First-principles data

crystal, space group, case, theory, remark, result
TiNi2Cu, #59, "top-surface normal (001), J in the surface plane, J ⊥ [100], single crystal, p = 0, b > a setting", r2SCAN + a Boltzmann size-effect model, not checked against measurements; its bulk resistivity comes from a calculation that missed its lab check, electrical resistivity at T = 295 K for a square cross-section interconnect line with 5 nm width 34.8 μΩ cm; electrical resistivity at T = 295 K for a square cross-section interconnect line with 10 nm width 23.4 μΩ cm; electrical resistivity at T = 295 K for a square cross-section interconnect line with 20 nm width 17.7 μΩ cm
non-crystalline In-Zn oxide of metal composition In:Zn = 1:3, -, "O atom (neighbours Zn at 1.92 Å (which has 4 O), Zn at 2.04 Å (4 O), Zn at 2.06 Å (5 O), In at 2.20 Å (5 O)), pristine, quenched model 3, 1 eV broadening, energies calibrated against the measured ZnO peak", r2SCAN with a full core hole, such values missed their lab check; a learned potential made the glass, O K-edge absorption onset at a cross section of 0.25 Mb 531.79 eV; center of gravity of the O K-edge absorption from 528 to 548 eV 538.73 eV; energy position of peak 1 of 3 in the O K-edge X-ray absorption near-edge structure 534.2 eV; photon energy of O K-edge absorption peak 2 of 3 541.1 eV; O K-edge XANES peak position (peak 3 of 3) 545.3 eV
the aqueous reaction H2O2 + SiH(OSiH3)3 → H2O + Si(OH)(OSiH3)3, -, "undissociated molecules at 1 mol/L in pure water, no explicit solvent", ωB97M-V/SMD//B3LYP-D4, checked against only a few measurements, ΔrG(25 °C) -442.8 kJ mol⁻¹; electronic energy of reaction -461.3 kJ mol⁻¹
"SiO2(101) (α-cristobalite, single SiOH: 4.9 nm⁻²)", -, "surface Si atom (bonded to 3 O, and to S of the adsorbate; 1.2 Å below the adsorbate-free surface's top heavy atom) beside adsorbed atomic S, areal coverage of 0.61 per square nanometer", r2SCAN+rVV10, "at best metastable, as a reacted form is lower; a bond of the surface opens", shortest Si–O bond length 1.62 angstrom; largest bonded Si–O distance 1.63 angstrom; bond length between surface Si and adsorbate S 2.11 angstrom
"bare, unpassivated (110) NiAl", -, "surface Ni atom (bonded to 6 Al and 4 Ni, and to N of the adsorbate; 0.2 Å below the adsorbate-free surface's top heavy atom) beside intact adsorbed Co(CO)3(NO), areal coverage of 1.08 per square nanometer", r2SCAN on r2SCAN+rVV10 geometries, -, "ground-state partial charge on Ni from Bader analysis -1.26 e; Bader charge on core-ionised Ni, counting the hole's positive charge -0.64 e"
the reaction Rh(acac)(cod)* → Rh(cod)* + acac* on Rh(111), -, "acac: acetylacetonate, cod: 1,5-cyclooctadiene", rev-vdW-DF2, -, rhodium-oxygen distance in the activated complex (bond being broken) 3.06 angstrom; magnitude of the imaginary frequency at the transition state in the rigid-slab approximation 33 1/cm; total net Bader charge of the adsorbed species in the TS geometry -0.48 e; ΔE_ZPE‡ for the forward reaction -0.03 eV
GaN, -, "O–Ge defect pair (O_N–Ge_Ga), most stable geometry for each charge state", DFT (r2SCAN), the pair may not be bound; its two charges lie on unlike sites or axes; not checked against measurements, "(0/+2) level relative to the valence band maximum 2.03 eV; d(ET − EV)/dp, +2/0 level 9 meV/GPa; pressure coefficient of EC − ε(+2/0) 27 meV/GPa"
non-crystalline In-Ga oxide of metal composition In:Ga = 1:1, -, "O atom (neighbours Ga at 1.89 Å (which has 4 O), In at 2.08 Å (4 O), In at 2.18 Å (5 O); 2.12 Å from the defect) at an O vacancy (charge +2; the missing O was bonded to 2 In and 1 Ga; nearest metals In at 2.2 Å, In at 2.4 Å, Ga at 2.8 Å, Ga at 3.1 Å and Ga at 3.4 Å)", LAK ΔSCF on r2SCAN geometries, "not checked against measurements; a learned potential made the glass; includes a lasting rearrangement of the glass; without the cell's charged background, about 0.2 eV higher per unit of positive charge", "EB(O 1s) − ⟨EB(O 1s, defect-free film)⟩ 0.52 eV"
otherwise hydrogen-terminated GaN(0001) surface with one substitutional magnesium atom on the nearest same-sublattice top-layer site not bonded to the reaction site, -, "reaction CH3* + H* → CH4(g) (recombinative desorption) at two neighbouring top atoms (Ga-CH3 and Ga-H), H coverage of 3/4 monolayer, surface supercell of 1.05 nm²", RPBE//r2SCAN+rVV10, r2SCAN+rVV10 missed its lab check on barriers; a higher saddle may lie on the way; a lower path may exist; other bonds change too; the surface rearranged as it relaxed, activation energy Ea 2.53 eV; reverse reaction barrier relative to the adsorbed product state 2.84 eV
reaction Al(CH3CH(CH2)CH3)2(CH2CHCH2)* → Al(CH3CH(CH2)CH3)(CH2CHCH2)* + CH3CH(CH2)CH3* on Al/Co-terminated CoAl(110), -, -, harmonic transition-state theory on RPBE//rev-vdW-DF2, -, "log10 of the reverse rate constant in s⁻¹ at 300 °C, per site at unit coverages 3.2; log10 of the reactive sticking probability at 300 °C -3.3"
one added water molecule (whole or as two hydroxyls) in amorphous In-Zn oxide (In:Zn = 5:1), -, "mean over sites beside voids, Fermi level at the conduction band minimum, against water vapour", DFT (r2SCAN), "a learned potential made the glass; not checked against measurements, and a related check on crystals missed; without dispersion", "formation energy (charge 0, as two hydroxyls) -1.43 eV; formation energy (charge 0, as a whole molecule) -0.76 eV"
a-In–Ga–Zn–O with cation ratio In:Ga:Zn = 3:1:2, -, "In atom (neighbours O at 2.04, 2.15, 2.16 and 2.29 Å; H at 1.85 Å; nearest metal In at 3.22 Å; 1.85 Å from the defect) at an O vacancy holding one H (charge +1; as H on metal; the missing O was bonded to 2 In, 1 Ga and 1 Zn; nearest metals In at 2.0 Å, In at 2.2 Å, Ga at 2.3 Å, Zn at 2.9 Å and Ga at 3.3 Å)", LAK ΔSCF on r2SCAN geometries, "not checked against measurements; a learned potential made the glass; without the cell's charged background, about 0.2 eV higher per unit of positive charge", "EB(In 3d) − ⟨EB(In 3d, defect-free film)⟩ 0.03 eV"
gaseous SnH3(OMe), -, -, PBE0-D3(BJ), -, "shortest Sn-H distance, centre to ligand 1.700 angstrom; largest Sn-H separation between central Sn and a ligand H 1.711 angstrom; R(Sn-O), central atom-ligand 1.970 angstrom; q_IAO of the central Sn 0.95 e; net atomic charge of the central tin atom by Bader partitioning 1.67 e"
the gas-phase ion-pair formation e⁻ + Si(O)H(OH) → SiH(OH)⁺ + O⁻ + e⁻, -, -, PBE0-D3(BJ)//ωB97X-D3(BJ), not checked against measurements, 0 K thermochemical threshold energy 13.39 eV
gas-phase reaction HfF4(C2H4) → HfF4 + C2H4, -, -, a collision-limit estimate on PBE0-D3(BJ), not checked against measurements; at the collision or kT/h limit, "upper-bound log10 k(p→∞) at 200 °C, with k in s⁻¹ 13.0"
RhAl, #221, "randomly distributed substitutional Cu on Al sites, 2.8 defects per 100 lattice sites, i.e. 6% of the Al sublattice, static lattice, directionally averaged", PBEsol + Kubo-Greenwood, not checked against measurements; the extrapolation to zero broadening is over 20% unsure, residual electrical resistivity 14.8 μΩ cm; specific residual resistivity of the defects ρ0/c 5.2 μΩ cm per % of sites
h-BN, P63/mmc, interstitial Mo, DD-RSH-CAM, a lower state may be missing; less sure for a partly filled d or f shell; this method missed its lab check, (−2/0) level relative to the valence band maximum 6.41 eV; (−2/0) level's depth below the conduction band minimum 0.32 eV
"hydrogenated amorphous silicon, with 10% H (modelled as H12Si108)", -, "reaction Si-H + H2 → Si-H + H2 of one molecule with one Si-H bond, at one 1.5 Å bond picked as typical, with the attacked Si bonded to H at 1.50, Si at 2.33, Si at 2.35 and Si at 2.48 Å, and the leaving H to 1 Si", r2SCAN+rVV10, "this method missed its lab check on reaction energies; a learned potential made the glass; some cells of the glass have a lower form; an exchange, so it measures only a rearrangement of the glass", change in Gibbs free energy for reaction plus byproduct release to the gas at 1 bar per gaseous species and 25 °C 0.00 eV; change in Gibbs free energy for reaction plus byproduct release to the gas at 1 bar per gaseous species and 400 °C 0.00 eV; change in Gibbs free energy for reaction plus byproduct release to the gas at 1 bar per gaseous species and 900 °C 0.00 eV
wurtzite GaN with Zn on 12.5% of the cation sites and Zr on 12.5% of the cation sites, -, "stress-free, one quasi-random Ga36Zn6Zr6N48 cell", r2SCAN+rVV10, -, average Bader charge of Ga 1.65 e; average Bader charge of Zr 2.30 e; average Bader charge of Zn 1.11 e; average Bader charge of N -1.67 e
InGaZnO4, #10, "Co-for-Ga substitution, ordered-cation model, ground-state structure for each q", hybrid DFT (HSE06), the supercell may bias an open shell's anisotropy; not checked against measurements, "change in defect formation energy at -1.5% volumetric strain under hydrostatic deformation, charge state -1, Fermi level at the VBM 31 meV; change in defect formation energy at +1.5% volumetric strain under hydrostatic deformation, charge state -1, Fermi level at the VBM -34 meV; change in defect formation energy at -2% biaxial strain in the (001) plane for charge state -1, with the Fermi level at the VBM 205 meV; change in defect formation energy at +2% biaxial strain in the (001) plane for charge state -1, with the Fermi level at the VBM -182 meV; formation energy change ΔE_form at the VBM for defect charge -1 (uniaxial stress ∥ [100], -1% strain) 12 meV; formation energy change ΔE_form at the VBM for defect charge -1 (uniaxial stress ∥ [100], +1% strain) -13 meV"
otherwise H-saturated Si(001)(2×1) containing rebonded SB steps, -, "reaction Sb(CH3)3(g) → Sb(CH3)2* + CH3* (dissociative adsorption) at two neighbouring rebonded atoms at a step's foot (bare Si and bare Si), 4.73 nm² surface cell", RPBE//r2SCAN+rVV10, not checked against measurements, precursor-state adsorption energy before reaction (negative = bound) -0.75 eV; reaction energy relative to the separated reactants -2.20 eV
4H-SiC, P63mc, "Au on C's site, 4H polytype, hexagonal (h) C site, charge +3, no free-carrier scattering, averaged over directions", r2SCAN + T-matrix and Boltzmann transport, "this method missed its lab check on dopants that give free carriers; the defect's scattering is probably a little low; rough, as it's largely extrapolated to long waves", phononic thermal conductivity at 300 K with 1 × 10²¹ defects per cubic centimetre 29.9 W/mK
"freestanding HfO2 membrane with (011) faces and 8 cation layers, derived from the polar oIII polymorph (Pca2_1)", -, "peroxide-type oxygen adsorption on both sides, 3 O per side per 37 Å² cell, polar c-axis", PBEsol on r2SCAN+rVV10 geometries, not checked against measurements, ΔE_bulk of the parent phase relative to the m-phase (P21/c) 60.0 meV per cation; electron potential energy in vacuum outside the positive polar surface minus that outside the negative one -1.11 eV
Sr-site-substituted SrTiO3 in the perovskite structure (7 Ba per 8 f.u.), -, "one stress-free SQS supercell, R3m symmetry, apc ≤ bpc ≤ cpc", DFT-LDA, "the same calculation in r2SCAN+rVV10 missed its lab check; the cell is polar, so this may be a frozen ferroelectric's response; omits the quantum motion that keeps real SrTiO3 non-polar", "soft-mode frequency along the a axis 145 1/cm; soft-mode frequency (E ∥ b) 145 1/cm; soft-mode frequency ωs in the c direction 145 1/cm; relative contribution of the soft mode to the lattice dielectric constant along a 0.53; soft-mode fraction of the ionic dielectric tensor component ε_ion,bb 0.53; ratio of the soft-mode dielectric strength to the ionic permittivity along c 0.53"
tetragonal perovskite PbTiO3, -, W-for-Ti substitution, hybrid DFT (HSE06), a less sure level, "zero-phonon transition energy for hole capture by the q = +1 defect 2.33 eV; relaxation energy E_rel (hole capture, initial charge +1) 0.84 eV; mean energy of the phonons coupled to hole capture by a centre of charge +1 87 meV; Huang–Rhys factor S (lower bound, hole capture, q = +1) 9.7; classical barrier height Eb for nonradiative h⁺ capture at q = +1 0.67 eV; emission peak energy for radiative hole capture in charge state +1 1.50 eV"
pristine W(110) compared with an amorphous Si3N4 surface carrying 4.3 NH2 and 4.3 NH groups per nm², -, "initial uptake of bis(tert-butylimido)bis(dimethylamido)molybdenum after the inhibitor bis(dimethylamino)dimethylsilane (100 Pa; a layer with a one-molecule gap in each cell wherever it stays), partial pressure of the precursor: 10 Pa", transition-state theory on rev-vdW-DF2//r2SCAN+rVV10 (no better than guessing on published processes), "this method missed its lab check on sticking probabilities; first steps on ideal surfaces, not a film's selectivity; one patch of a glass that a learned potential made; the slab has a lower form; this approach missed its lab check on selectivity; uptake on W(110) may be too high", base-10 logarithm of the uptake rate on W(110) relative to Si3N4 at 150 °C 6.9; base-10 logarithm of the uptake rate on W(110) relative to Si3N4 at 250 °C 7.3; base-10 logarithm of the uptake rate on W(110) relative to Si3N4 at 350 °C 7.6
Nb2N, P-31m, "Mo on Nb's site, rich limits set by the pure elements or spontaneous vacancies, ignoring other compounds", DFT (r2SCAN), not checked against measurements, "solution energy of Mo under Nb-rich conditions, relative to bulk Mo 1.10 eV; solution energy of Mo under N-rich conditions, relative to bulk Mo -0.48 eV"
C, Fd-3m, "F on C's site, charge -1, spin 1, about C3v symmetry, nucleus: F with 1 C at 1.33 Å, part of the defect, 2.02 Å from the atom with the most spin", r2SCAN on HSE06 geometries, in a test radical the isotropic part was over 25% off the all-electron value, ¹⁹F isotropic hyperfine interaction A_iso 17.5 MHz; ¹⁹F dipolar hyperfine coupling T (A∥ = A_iso + 2T) -45.8 MHz
interstitial H in amorphous In-Zn oxide (In:Zn = 2:1), -, "168-atom sample no. 5, Fermi level at the conduction band minimum, against ½H2", DFT (r2SCAN), a learned potential made the glass; not checked against measurements, "E_form (q = +1, most stable site) -1.68 eV; formation energy at the most stable site in charge state -1 (hydride only at charge -1) 0.82 eV"
GaSb, -, "Si-for-Ga substitution, Δμi = 0 for all elements, relative to the elemental phases", r2SCAN+rVV10 with HSE06 band edges, an unsure finite-size correction; not checked against measurements, formation energy (EF = Eg/2) 1.15 eV; lowest-formation-energy charge state at midgap 1 e
Pt(cyclo[CCHCHCHCH])(CH3)3 adsorbed on Si-terminated PtSi(011) (axes b < a < c), -, -, rev-vdW-DF2, -, Bader charge on the adsorbate (net) -1.66 e; ΔΦ upon adsorption (1 adsorbate per 1.58 nm²) -0.29 eV; highest unscaled harmonic adsorbate frequency ω_max 3128 1/cm
amorphous In-Ga-Zn oxide (In:Ga:Zn = 1:1:2), -, "Zn atom (bonded to 5 O at 2.06 to 2.15 Å), defect-free, quenched sample 3", HSE06 on r2SCAN geometries, such values missed their lab check; a learned potential made the glass, ⁶⁷Zn quadrupolar coupling constant C_Q 12.2 MHz